formula  space group  system  functional  remark  defect formation energy [eV]
Nb2W2STe7  No. 156  neutral interstitial Li, 36-atom host supercell, chemical potentials taken from the elemental phases  r2SCAN+rVV10  -  -1.39
Hf2ZrNbN4  No. 25  neutral Hf vacancy defect (site 1 of 2), 32-atom host supercell, chemical potentials taken from the elemental phases  DFT-r2SCAN  doubtful  2.03
Ru5Si3  No. 193  neutral Ru-on-Si antisite defect, 32-atom cell, Si-rich growth conditions  PET-MAD-S 1.6 (machine-learned potential)  -  3.80
ZrRhZnIn  No. 216  neutral Zn vacancy defect, 32-atom host supercell, chemical potentials taken from the elemental phases  DFT-HSE06  doubtful: it includes the strain energy of another functional's geometry  0.46
InGaAlP3  No. 4  neutral Ga vacancy defect, 24-atom host supercell, chemical potentials taken from the elemental phases  MACE-MPA-0+D3(BJ) (machine-learned potential)  -  3.44
BaMgSiS4  No. 11  neutral S vacancy defect (site 1 of 3), 28-atom host supercell, chemical potentials taken from the elemental phases  DFT-HSE06  -  2.33
Rb4AuBr3  No. 65  neutral interstitial Br, 32-atom host supercell, chemical potentials taken from the elemental phases  DFT-HSE06  doubtful: it includes the strain energy of another functional's geometry  -1.32
Mg3Y  No. 221  neutral Mg vacancy defect, 32-atom cell, Y-rich growth conditions  DFT-PBEsol  doubtful  1.33
CaTi4O8  No. 166  neutral O vacancy defect (site 2 of 2), 26-atom host supercell, chemical potentials taken from the elemental phases  DFT-HSE06  doubtful: it includes the strain energy of another functional's geometry  5.75
Mg8Bi  I4/mmm  neutral Mg vacancy (next to 2 Bi and 10 Mg), 72-atom cell, Mg-rich  vdW-DF-C09  doubtful: it includes the strain energy of another functional's geometry  0.65
Fe4CoGe2  R-3m  neutral Ge vacancy, 28-atom cell, from the pure elements  DFT-HSE06  doubtful: it includes the strain energy of another functional's geometry  0.65
ZrSnS3Se  No. 44  neutral S-on-Se antisite defect, 24-atom host supercell, chemical potentials taken from the elemental phases  DFT-HSE06  doubtful: it includes the strain energy of another functional's geometry  -0.19
Pd3AuP8  No. 148  neutral interstitial B, 24-atom host supercell, chemical potentials taken from the elemental phases  PET-OMAD-S (machine-learned potential)  -  2.36
Fe5Co6Ge  No. 71  neutral Co vacancy defect (next to 7 Fe and 1 Ge), 24-atom host supercell, chemical potentials taken from the elemental phases  MACE-MPA-0 (machine-learned potential)  -  1.43
Hf2TaNbC4  No. 166  neutral Nb vacancy defect, 32-atom host supercell, chemical potentials taken from the elemental phases  BEEF-vdW  doubtful: it includes the strain energy of another functional's geometry  6.52
WRuNi2  No. 123  neutral Ni-on-Ru antisite defect, 32-atom host supercell, chemical potentials taken from the elemental phases  BEEF-vdW  doubtful: it includes the strain energy of another functional's geometry  0.26